DFT results

the gas-phase reaction TiCl3(OiPr) → TiCl3 + OiPr
functional: PBE0-D3(BJ)
remark: not checked against measurements
bond dissociation enthalpy at 298 K: 388.1 kJ/mol
reaction entropy at 298 K and 1 bar: 175 J/(mol K)

gas-phase reaction Ru(allyl)2 → Ru(allyl) + allyl
functional: ωB97M(2)//PBE0-D3(BJ)
remark: not checked against measurements; a ground state's spin is unsure
bond dissociation enthalpy at 298 K: 343.4 kJ/mol

gas-phase reaction GeMe(OMe)3 → Ge(OMe)3 + Me
functional: ωB97M-V//PBE0-D3(BJ) in PySCF
bond dissociation enthalpy at 298 K: 346.2 kJ/mol

gas-phase reaction Si(SiH3)(OMe)3 → Si(OMe)3 + SiH3
functional: CCSD(T)//PBE0-D3(BJ)
bond dissociation enthalpy at 298 K: 334.4 kJ/mol